Simulation summary

Calculations on the reaction Si-H* + AlMe3 → Si-Me* + AlHMe2 (ligand's swap with surface hydrogen) on Si(100)-(2×1) with a monolayer of hydrogen (one H on every dimerized Si) (periodic cell with a 1.18 nm² cross section) with HSE06-D3(BJ)//r²SCAN+rVV10 with a ωB97M-V cluster correction (remark: not checked against measurements) yield a forward barrier from the adsorbed state of 1.04 eV, an E(TS) − E(separated reactants) of 0.50 eV, an E_a,rev (from adsorbed products) of 1.11 eV and an overall energy barrier including desorption (largest rise from any state to a subsequent one) of 1.04 eV.

With r²SCAN on HSE06 geometries, we obtain for the V_B-O_N associate in hexagonal BN (at the measured lattice, charge 0, spin 1, about C2v symmetry, nucleus: N with 2 B at 1.40 Å, with the most spin, mean of 2 alike) (remark: in a test radical the isotropic part was over 25% off the all-electron value) a ¹⁴N Fermi contact hyperfine constant of 48.6 MHz and a dipolar hyperfine coupling T of ¹⁴N (A∥ = A_iso + 2T) of 20.6 MHz.

Calculations on the gas-phase silylation reaction Ti(CH3)Cl3 + Si2Cl6 → Ti(SiCl3)(CH3)Cl2 + SiCl4 with ωB97M-V//ωB97X-D3(BJ) (remark: not checked against measurements) yield an enthalpy of the singlet transition state relative to the separated reactants at 298 K of 205.5 kJ mol⁻¹.

Calculations on an O atom (bonded to 1 Si at 1.59 Å and 1 Hf at 1.96 Å with an angle of 154°; 3.2 Å from the defect's centre; 1.5 Å into the amorphous SiO2 from the interface) at an O vacancy with added 2 H (charge 0; 1.2 Å into the monoclinic HfO2 from the interface) in a stack of monoclinic HfO2(001) on amorphous SiO2 with PBEsol ΔSCF on HSE06 geometries (remark: atoms' shifts narrowly missed their lab check; one small model of the interface; includes this model's interface dipole) yield an O 1s core-level shift relative to the mean binding energy inside the defect-free monoclinic HfO2 of 0.08 eV, an initial-state part of the O 1s XPS chemical shift, measured from the mean line position within the monoclinic HfO2 with the defect absent of -0.66 eV and a final-state term of ΔE_B(O 1s) relative to the mean E_B inside defect-free monoclinic HfO2 of 0.74 eV.

With r2SCAN meta-GGA, we obtain for Mn diffusion along the coincidence interface of Cu(111) with Mo(110) (matched at 10:8 surface cells, rotated by 5.3°, Mo strained by 0.3% and -1.7%) (remark: this method missed its lab check; an idealized interface) a relative stability of substitutional Mn (energy above the lowest-energy Mn state there) of 0.00 eV and an energy of the Mn_Cu–V_Cu pair relative to the most stable Mn state there of 0.87 eV.

Calculations on an O atom (bonded to 1 In, 1 Ga and 1 Zn at 1.81 to 2.17 Å) in amorphous 1:1:4 indium-gallium-zinc oxide (sample 5, generated by quenching, no defect introduced) with r2SCAN meta-GGA (remark: such values missed their lab check; a learned potential made the glass) yield a ¹⁷O quadrupole coupling constant (C_Q) of 4.67 MHz and an EFG asymmetry parameter η of 0.00.

With rev-vdW-DF2, we obtain for a bilayer of HfSSe (S-Hf-Se from the bottom) on ZrS2 sliding from AbC AcB to AbC BaC stacking (sites lettered from the bottom, anions in capitals, strained to a common lattice) (remark: not checked against measurements) an in-plane lattice constant of 3.667 Å, a change in the electrostatic potential jump, upper minus lower vacuum of -72.1 mV and a switchable 2D polarisation (half the magnitude of the change in vertical dipole per unit area) of 0.319 pC/m.

With r²SCAN on HSE06 geometries, we obtain for Al_Ge in alpha-quartz GeO2 (space group P3_121) (charge +1, spin 1, about C2 symmetry, nucleus: Ge with 4 O at 1.73 to 1.76 Å, 4.02 Å from the atom with the most spin, mean of 2 alike) an e²qQ/h of ⁷³Ge of -15.4 MHz and a site spin magnetisation (Voronoi-cell integration) of -0.001 electrons.

Calculations on perovskite SrTiO3 with 1 Nd for Sr and 1 Al for Ti in 8 formula units (one quasi-random cell, stress-free, space group P1, pseudocubic axes a ≤ b ≤ c, single domain at 0 K and fixed strain) with r²SCAN+rVV10 with PBEsol's Born charges and ε∞ (remark: this method missed its lab check; the cell is polar, so this may be a frozen ferroelectric's response; omits the quantum motion that keeps real SrTiO3 non-polar) yield an average static dielectric constant of 190, a static k-value in the a direction of 209, a static κ along the b axis of 184 and a static dielectric constant along c of 176.

With ωB97X-D3(BJ), we obtain for the RhF6 + H2O2 → Rh(OOH)F5 + HF TS (protolysis, gas phase) (S = 1/2 pathway) a magnitude of the imaginary wavenumber of 83 cm-1, a Hirshfeld charge of the first reactant fragment of -0.39 e and a net unpaired spin population on the atoms from the first reactant of -0.01.

Calculations on the reaction Ca-O + H2 → Ca-H + H-O of one molecule with one Ca-O bond in CaMgSi2O6 with an amorphous structure (at one 2.47 Å bond picked as typical, with the attacked Ca bonded to 5 O, and the leaving O to 1 Si, 2 Mg and 1 Ca at angles of 92°, 97° and 117° to the bond, in the product) with r²SCAN+rVV10 (remark: a learned potential made the glass; other bonds change too) yield an interatomic distance from the attacked Ca center to the leaving-group O of 3.95 Å, an internuclear distance r between the target calcium and the molecule's hydrogen atom that attacks it of 2.23 Å, an internuclear distance r between the attacking and transferred H atoms of the molecule of 4.36 Å and a leaving O–transferred H separation of 1.01 Å.

Calculations on the band of the S-H stretch of SH bonded to Hf and Zn (2 modes per cell) at the reacting site after the step S-H* + HfCl4 → S-HfCl3* + HCl on H2S/zb-ZnS(110) (one molecule per top-layer Zn, 1/3 dissociated into SH and H) (lateral cell size 1.2 nm²) with r²SCAN+rVV10 (remark: not checked against measurements; the product may have lower forms) yield a surface-normal component of the infrared intensity per cell of 0.9 km/mol.

With HSE06 hybrid DFT, we obtain for the In_Hf-F_O associate in m-HfO2 (at the O site with 3 Hf neighbors (average distance 2.08 Å), spin moment 1 μB in the -1 charge state and 0 μB in the -2 charge state) (remark: one charge is never the lowest (negative U); it has rearranged away from the named sites; one vibration describes it poorly; from an extrapolated curve; such barriers missed their lab check, and real ones can be far lower) a classical barrier for electron capture at charge state -1 (configuration-coordinate diagram) of 0.30 eV and a nonradiative electron capture barrier in the Marcus approximation, charge state -1 before capture of 0.11 eV.

Calculations on HCOO adsorbed on the Mo(110) surface with 2.3 preadsorbed acetylacetonate ligands per nm² (1.75 nm² cell, acac: acetylacetonate) with rev-vdW-DF2 (remark: this method missed its lab check on clean surfaces; the layer has a lower arrangement that the search missed) yield a formation energy relative to H2O(g), CH4(g) and H2(g) of 0.31 eV.

With HSE06 + one-dimensional multiphonon theory, we obtain for the O_i-Si_C associate in 4H-SiC (space group P6_3mc) (at the k site of C, total magnetic moment 1 μ_B for q = +1 and 0 μ_B for q = 0) (remark: one charge is never the lowest (negative U); from an extrapolated curve; depends on where the coupling is taken; such values missed their lab check badly, and real capture can be far faster) a direct multiphonon hole capture cross-section at 300 K, charge state 0 of 3.7e-15 cm², a direct multiphonon hole capture cross-section at 150 K, charge state 0 of 3.8e-15 cm², a direct multiphonon hole capture cross-section at 450 K, charge state 0 of 4.4e-15 cm², a direct multiphonon hole capture coefficient at 300 K for the defect in charge state 0 of 3.4e-08 cm³/s and an apparent activation energy E_σ for hole capture at charge 0, from the cross-section near 300 K of 0.01 eV.

With ωB97M-V/SMD//B3LYP-D4 with no outer waters, we obtain for the aqueous conversion of [Hf(C5H7O2)2(OH)2(H2O)] (pentagonal bipyramidal, singlet, ligand bound by 4 carbonyl O) to [Hf(C5H7O2)2(OH)2] (octahedral, singlet, ligand bound by 4 carbonyl O) (balanced by liquid water; ligand, in any protonation state: acetylacetonate) (remark: not checked against measurements) a ΔG⦵ at 25 °C of -15.3 kJ mol⁻¹.

With r²SCAN+rVV10, we obtain for a free-standing (101) film of 5 cation layers cut from tetragonal (P42/nmc) ZrO2 (indexed on a 3.6 × 3.6 × 5.2 Å cell, with 4 × (O replaced by NH) on each face per 45 Å² cell) (remark: not checked against measurements; sensitive to the arrangement of H) an absolute difference in E_vac between the top and bottom surfaces of 0.06 eV.

With r²SCAN+rVV10, we obtain for wurtzite Al0.67Sc0.33N with Hf on 8.33% of the cation sites and C on 8.33% of the anion sites (stress-free, one quasi-random Al28Sc16Hf4C4N44 cell, single domain) a clamped-ion piezoelectric coefficient e33 of -0.46 C/m², an internal-strain contribution to the piezoelectric constant e33 of 3.50 C/m² and a clamped-ion elastic stiffness C33 of 349 GPa.

With HSE06 on r²SCAN geometries, we obtain for an O atom (bonded to 1 In, 1 Ga and 1 Zn; 3.41 Å from the defect) at interstitial H (charge +1; as a hydroxyl; nearest metals Ga at 2.5 Å, Ga at 2.5 Å, Ga at 3.3 Å, Zn at 3.4 Å and Ga at 3.5 Å) in amorphous In-Ga-Zn oxide (In:Ga:Zn = 1:3:2) (remark: such values missed their lab check; a learned potential made the glass) a ¹⁷O quadrupole coupling constant (C_Q) of 5.35 MHz.

Calculations on the reaction La-O + H2 → La-H + H-O of one molecule with one La-O bond in La2Si2O7 with an amorphous structure (one typical site: 2.43 Å bond, attacked La with 8 O neighbors, leaving O with 1 Si and 2 La neighbors, angles to the bond 108° and 157°) with transition-state theory on r²SCAN+rVV10 (remark: not checked against measurements; a learned potential made the glass; other bonds change too; the search is unsure in glasses with a metal; includes the molecule's move from another atom, where it may react more easily; rough, as the saddle's unstable mode wasn't resolved; the attacked bond doesn't fully break; no tunnelling or back reaction) yield a log10 of the first-order rate constant in s⁻¹ at 400 °C for a molecule adjacent to the bond of 0.8 and a log10 of the first-order rate constant in s⁻¹ at 900 °C for a molecule adjacent to the bond of 5.5.

With harmonic transition-state theory on RPBE//rev-vdW-DF2, we obtain for adsorbed CH2C(C)CH splitting into adsorbed CH2CC and CH on the η2-CuAl(001) slab (Al/Cu-terminated, axes b < c < a) a log10 of the forward rate coefficient in s⁻¹ at 200 °C of -2.6, a log10 of the forward rate coefficient in s⁻¹ at 300 °C of 0.2, a log10 of the forward rate coefficient in s⁻¹ at 400 °C of 2.1 and a log10 of the reverse rate constant in s⁻¹ at 300 °C, per site at unit coverages of -1.5.

Calculations on B on Si's site next to C on N's site in Si2N2O (space group Cmc21) (charge -1, spin 1/2, about C1 symmetry) with PBEsol on HSE06 geometries yield a spin population summed over all B atoms of 0.00 electrons, a spin population summed over all C atoms of 0.74 electrons, a spin population summed over all N atoms of 0.10 electrons, a spin population summed over all O atoms of 0.08 electrons and a spin population summed over all Si atoms of 0.07 electrons.

Calculations on Al(CH3)2(a) + WCl6(a) → Al(CH3)2Cl(a) + WCl5(a) on a W(110) surface with rev-vdW-DF2 (remark: this method puts whole depositions too far uphill) yield a reaction energy at infinite separation of the adsorbed species of -3.63 eV.

Calculations on La on Hf's site next to W on Hf's site in HfZrO4 (space group Pc) (polar orthorhombic phase, Hf and Zr in alternate (001) planes, charge +1) with r2SCAN meta-GGA (remark: such values missed their lab check) yield an initial-state O 1s BE shift vs. the perfect crystal (avg. of 2 atoms, 3.1 Å from defect center) of -0.07 eV, an O 1s E_B(defective) − E_B(pristine) in the initial-state picture for an atom 3.2 Å from the defect centre of 0.63 eV, an initial-state O 1s BE shift vs. pristine bulk (one atom at 3.7 Å from the defect center, lower-valued of 2 distinct environments there) of 0.23 eV, an initial-state ΔE_B(O 1s) w.r.t. perfect crystal (one atom at r = 3.7 Å from defect center, higher-valued of 2 site types at this r) of 1.10 eV, an O 1s E_B(defective) − E_B(pristine) in the initial-state picture for an atom 3.9 Å from the defect centre of 0.47 eV and an O 1s E_B(defective) − E_B(pristine) in the initial-state picture for an atom 4.0 Å from the defect centre of -0.09 eV.